Computed values

Within HSE06, a complex of Co in an interstitial position and Ga at a substitutional site in Si-I (charge 0, spin 1, about C3v symmetry, nucleus: Si with 3 Si at 2.35 to 2.36 Å, 1 Ga at 2.45 Å and 1 Co at 2.72 Å, 2.72 Å from the atom with the most spin, mean of 3 alike) (remark: the isotropic part lacks core polarization) is found to have a ²⁹Si A-tensor principal component of least magnitude of -13.2 MHz, an intermediate-magnitude principal value of the ²⁹Si hyperfine tensor of -13.6 MHz and a largest-magnitude principal component of A(²⁹Si) of -15.2 MHz.